Simulation summary

Q: What does DFT-PBEsol give for CsNa2I3 (C2/m)?
A: The atomic volume is 39.3 Å3/atom.

Task: estimate the PET-OMAD-S (machine-learned potential) result for IrRh<sub>2</sub>Sc<sub>3</sub>Sn<sub>3</sub> (P-62m) (remark: without LO-TO splitting).
Answer: top zone-centre optical mode 238 cm^-1

Task: estimate the DFT-r2SCAN result for the BiCuSr(11-20) surface (R3m) (9.1 Å film).
Answer: average nearest-neighbour interatomic distance 2.789 Å, slab thickness between the outermost nuclei 7.307 Å and shortest interatomic contact 2.551 Å

Q: What does DFT-PBEsol give for a thin film exposing the (101) face of CuIrRu (about 10 Å thick, with Ni for the outermost Cu)?
A: The work function φ is 4.85 eV.

Task: estimate the MACE-MPA-0 (machine-learned potential) result for Sb substituting for As in CdAs2 (I4122) (1 in 16).
Answer: substitution energy 0.20 eV

Q: What does DFT-r2SCAN give for CoSiZr (Pnma)?
A: The density of states N(E) averaged over approximately E<sub>F</sub> ± 0.4 eV is 0.659 states/eV per atom.

Q: What does DFT-r2SCAN give for a neutral ruthenium vacancy (8-fold site) in Al<sub>3</sub>CoNi<sub>2</sub>Ru<sub>2</sub> (R3m) (32-atom cell)?
A: The density of states N(E) averaged over approximately E<sub>F</sub> ± 0.4 eV is 0.468 states/eV per atom, the spin polarisation in the vicinity of the Fermi level is -26.92 %, the total magnetic moment per cell is 11.22 μ_B and the largest local spin magnetic moment μ<sub>spin</sub> is 2.186 μ_B.

Q: What does PET-MAD-S 1.6 (machine-learned potential) give for SrCuZn2Ga (Imm2)?
A: The Hill shear modulus is 27.71 GPa, the VRH-averaged elastic modulus E is 72.09 GPa, the Hill-averaged Poisson ratio is 0.301, the aggregate compressional wave velocity V<sub>P</sub> is 4.011 km/s, the isotropic aggregate V<sub>S</sub> is 2.141 km/s and the Debye temperature Θ<sub>D</sub> from the average sound velocity is 265.4 K.